Computed values

Calculations on the reaction CH3CH(CH3)OH* → CH3C(CH3)OH* + H* on Ir(111) precovered with 3.1 acac per nm² (1.61 nm² cell, acac: acetylacetonate) with optB88-vdW//rev-vdW-DF2 (remark: the same calculation in rev-vdW-DF2 missed its lab check on clean surfaces' barriers; the layer has a lower arrangement that the search missed; the layer rearranges into a higher form than its reference, and a lower one may exist; the search may have missed a lower arrangement of the layer; a lower path, on which other bonds change too, may exist; the barrier may be too low, as DFT didn't follow the whole path) yield an intrinsic activation energy of the surface step, from the adsorbed reactant of 1.90 eV and a transition-state energy relative to the gas-phase reactant of 1.35 eV.

Calculations on C on O's site next to interstitial Cu in alpha-quartz SiO2 in P3221 (net spin 1 μB at charge 0 and 0 μB at charge -1, in a metastable form at charge -1) with DD-r2SCAN (remark: such values missed their lab check) yield an emission linewidth at 0 K for electron capture by the 0 charge state of 0.61 eV and a full width at half maximum of the emission band at 0 K for hole capture at charge -1 of 0.63 eV.

With PBEsol, we obtain for a single Co adatom on the Cu_0.75Cr_0.25 top layer of Cu(111) (remark: not checked against measurements; the program warned about an electronic state; functionals disagree on its spin; the added element's arrangement is assumed) a hopping diffusion barrier E_hop along the lowest-barrier direction of 0.211 eV.

Calculations on one triplet O2 molecule in a-TiSi2O6 (at one cell's bottleneck, in a ring of 3 Ti, 4 Si and 7 O atoms, centred 2.33 Å from the nearest atom of the undisturbed glass, closest contact O to O 2.46 Å) with r2SCAN+rVV10 (remark: not checked against measurements; a learned potential made the glass; the search can miss sites where the gas takes an electron or reacts) yield a permeation energy barrier ΔE_perm (top of the easiest pathway through the glass, with the free gas as zero) of 0.74 eV, a percolation barrier for diffusion through the glass, measured from the deepest site of 1.00 eV and a zero-point energy (ZPE) correction to the energy barrier for permeation of 0.05 eV.

Calculations on the reaction PtCl2(CO)2* → PtCl(CO)2* + Cl* on Si-terminated PtSi(011) (axes b < a < c) precovered with 5.7 Cl per nm² (1.58 nm² cell) with harmonic transition-state theory on rev-vdW-DF2 (remark: this method missed its lab check on clean surfaces' barriers; the saddle has no imaginary mode on a rigid slab; the surface itself rearranges; the saddle is mainly another motion than the bond's breaking; may be too fast, as any rise to the separated fragments isn't counted) yield a log10(k_1/s⁻¹), forward step, T = 200 °C of -4.9, a log10(k_1/s⁻¹), forward step, T = 300 °C of -2.1, a log10(k_1/s⁻¹), forward step, T = 400 °C of -0.2 and a log10 γ (reaction probability per gas-phase collision with the surface, no blocking by the layer, 300 °C) of -15.7.

With PBEsol ΔSCF on r2SCAN+rVV10 geometries, we obtain for a surface Hf atom (bonded to 4 F and 4 O; 2.2 Å below the adsorbate-free surface's top heavy atom) beside intact adsorbed MeSH on fluorinated m-HfO2(-111) slab with 18.3 F atoms per nm² of surface (θ = 0.76 nm⁻²) (remark: its lab check passed, but had no case like this; the surface is metastable, as it has a lower form; a bond of the surface opens; less sure for a transition metal in a compound) a hafnium 4f7/2 core-electron binding energy shift (ΔCEBE) from the same level in the substrate of 0.93 eV.

Calculations on an O atom (neighbours Ga at 1.91 Å (which has 4 O), Ga at 1.95 Å (4 O), In at 2.15 Å (5 O); 1.7 Å from the defect) at an O vacancy (charge +2; the missing O was bonded to 1 In and 2 Ga; nearest metals Ga at 1.8 Å, In at 2.1 Å, Ga at 2.6 Å, Ga at 3.2 Å and In at 3.3 Å) in indium gallium oxide (amorphous, 1 In per 2 Ga) (broadening = 1 eV, energy calibrated to expt. ZnO peak) with LAK with a full core hole on r2SCAN geometries (remark: such values missed their lab check; a learned potential made the glass; includes a lasting rearrangement of the glass) yield a photon energy at which the O K-edge absorption cross section first reaches 0.25 Mb of 532.03 eV, an E_centroid (O K-edge XAS, 528–548 eV) of 538.40 eV, a 1st peak energy in O K-XANES (of 3 peaks) of 533.2 eV, an O K-edge XAS peak position (peak 2 of 3) of 537.0 eV and an O K-edge XAS peak energy E_peak (3rd of 3) of 543.2 eV.

With r2SCAN, we obtain for Fe_Zr in monoclinic ZrO2 in P21/c (M_tot = 5 μ_B at q = -1, M_tot = 4 μ_B at q = -2) a total mass-weighted distortion ΔQ (-1/-2) of 1.36 amu^½ Å and a peak atomic displacement for the -1/-2 charge-state pair of 0.15 Å.

With r2SCAN, we obtain for interstitial H near the a-La2O3/a-SiO2 interface (site in a-La2O3 at 1.8 Å from interface no. 2, bound to 1 O in the +1 state and to 3 La in the -1 state, Fermi energy at the a-La2O3 valence band edge, vs. H2 molecules) (remark: one site in one model; not checked against measurements) a defect formation energy in charge state -1 of 2.20 eV.

With r2SCAN, we obtain for a Zn atom (bonded to 4 O; 3.80 Å from the defect) at interstitial H (charge -1; as a hydroxyl; nearest metals Zn at 2.3 Å, Zn at 2.4 Å, Zn at 2.5 Å, In at 2.9 Å and Zn at 2.9 Å) in amorphous In-Ga-Zn-O (In:Ga:Zn = 5:1:6) (remark: not checked against measurements; a learned potential made the glass; it may ionize in a larger cell; metals trap two of the electrons, and in HSE06 such forms are almost never as stable as charge +1; includes a lasting rearrangement of the glass; without the cell's charged background, about 0.2 eV higher per unit of positive charge; with the core hole its sign may differ) an initial-state Zn 1s core-level binding energy shift relative to the Zn average in the defect-free film of -0.20 eV and an initial-state Zn 1s core-level binding energy shift relative to the same atom in the defect-free structure of -0.03 eV.

Calculations on an uncharged 180° domain wall in an SnS-type monolayer of SiSe (wall seeded at an upper-metal atomic row, 2 walls per 10 cells) with PBEsol (remark: not checked against measurements; the gap closes, so it's sensitive to the k-mesh; the wall may be at a saddle, and functionals differ widely) yield a domain-wall energy per unit length (negative when stripes are favoured) of 59.63 meV/Å.

Calculations on Y_Al-V_N in w-AlN (charge -1, spin 1, about Cs symmetry, nucleus: N with 4 Al at 1.87 to 1.94 Å, 3.56 Å from the atom with the most spin, mean of 2 alike) with PBEsol on HSE06 geometries (remark: the ground state is unsure) yield an isotropic ¹⁴N hfcc of 13.0 MHz, a ¹⁴N anisotropic hyperfine constant b (A∥ = a + 2b) of 1.22 MHz, a quadrupolar coupling constant C_Q for nitrogen-14 of -0.21 MHz and a N↑ − N↓ in the atom's Voronoi cell of 0.063 electrons.